Simulation summary

r²SCAN predicts that a substrate-free layer, 1.48 nm thick, parallel to the (110) plane of OsAl [Pm-3m, no. 221] (7-atomic-layer film with current flowing along [001] at 300 K) (remark: not checked against measurements) has a width-normalized ballistic conductance of 21.9 G₀/nm, a ballistic conductance per unit area of 1.14 ×10¹⁵ S/m², an area-normalized ballistic conductance relative to bulk of 0.909 and a σ/σ_bulk (same constant τ) of 0.708. RPBE on rescaled r2SCAN geometries predicts that a substrate-free layer, 2.29 nm thick, parallel to the (110) plane of OsSi [Pm-3m, no. 221] (11-atomic-layer film with current flowing along [001] at 300 K) (remark: not checked against measurements) has a width-normalized ballistic conductance of 17.3 G₀/nm, a ballistic conductance per unit area of 0.581 ×10¹⁵ S/m², an area-normalized ballistic conductance relative to bulk of 1.27 and a σ/σ_bulk (same constant τ) of 0.913. PBEsol + non-self-consistent spin-orbit coupling on rescaled r2SCAN geometries gives a substrate-free layer, 0.71 nm thick, parallel to the (110) plane of Al3Zr [I4/mmm, no. 139] (D0₂₃, 5 layers, double-sided Al termination, 300 K, conduction along [1-10]) (remark: not checked against measurements) a width-normalized ballistic conductance of 3.88 G₀/nm, a ballistic conductance per unit area of 0.426 ×10¹⁵ S/m², an area-normalized ballistic conductance relative to bulk of 0.981 and a σ/σ_bulk (same constant τ) of 0.498. RPBE on rescaled r2SCAN geometries predicts that a free-standing 0.73 nm thick (100) film of PtAl [P213] (6 atomic layers, both faces Al/Pt-terminated and cut 0.92 Å above the next Al/Pt layer, 300 K, current along the less conductive in-plane <100> axis) (remark: not checked against measurements) has a Sharvin conductance per width GSh/W at a Fermi-level offset of -0.2 eV of 4.07 G₀/nm, a Sharvin conductance per width GSh/W at a Fermi-level offset of -0.1 eV of 4.11 G₀/nm, a Sharvin conductance per width GSh/W at a Fermi-level offset of +0.1 eV of 5.00 G₀/nm and a Sharvin conductance per width GSh/W at a Fermi-level offset of +0.2 eV of 4.99 G₀/nm. PBEsol on rescaled r2SCAN geometries predicts that a substrate-free layer, 1.24 nm thick, parallel to the (10-10) plane of Ta2N [P-3m1, no. 164] (14 atomic planes thick, tantalum outermost on each side, initially 0.89 Å from the tantalum plane beneath, conduction along [1-210] at 300 K) (remark: not checked against measurements; functionals differ widely on its moments) has a width-normalized ballistic conductance of 10.4 G₀/nm, a ballistic conductance per unit area of 0.650 ×10¹⁵ S/m², an area-normalized ballistic conductance relative to bulk of 0.939 and a σ/σ_bulk (same constant τ) of 0.467. GGA-PBEsol gives a substrate-free layer, 0.69 nm thick, parallel to the (100) plane of Ni [Fm-3m, no. 225] (4-atomic-layer film with current flowing along [011] at 300 K) (remark: not checked against measurements) a width-normalized ballistic conductance of 14.8 G₀/nm, a ballistic conductance per unit area of 1.65 ×10¹⁵ S/m², an area-normalized ballistic conductance relative to bulk of 0.869, a σ/σ_bulk (same constant τ) of 0.820 and a percentage of ballistic conductance carried by majority-spin electrons of 32 %. PBEsol on rescaled r2SCAN geometries gives a free-standing 1.19 nm thick (101) film of MoSi2 [I4/mmm] (12 atomic layers, both faces Si-terminated and cut 0.99 Å above the next Mo layer, with 7.4 F atoms/nm² adsorbed in an ordered layer on the top face, 300 K, current along [010]) (remark: not checked against measurements) a width-normalized ballistic conductance of 4.69 G₀/nm, a ballistic conductance per unit area of 0.307 ×10¹⁵ S/m², an area-normalized ballistic conductance relative to bulk of 2.61, a σ/σ_bulk (same constant τ) of 1.72 and a ballistic conductance relative to the clean film along the same crystal direction of 0.618. RPBE on rescaled r2SCAN geometries gives a substrate-free layer, 1.3 nm thick, parallel to the (0001) plane of TaN [P-6m2, no. 187] (9 atomic layers, Ta-terminated on both sides, ordered O adlayer of 6.7 atoms/nm² on the top surface, T = 300 K, transport along [1-100]) (remark: not checked against measurements; a slightly lower magnetic state may exist) a Sharvin conductance per width GSh/W at a Fermi-level offset of -0.2 eV of 8.40 G₀/nm, a Sharvin conductance per width GSh/W at a Fermi-level offset of -0.1 eV of 8.35 G₀/nm, a Sharvin conductance per width GSh/W at a Fermi-level offset of +0.1 eV of 6.35 G₀/nm and a Sharvin conductance per width GSh/W at a Fermi-level offset of +0.2 eV of 5.08 G₀/nm.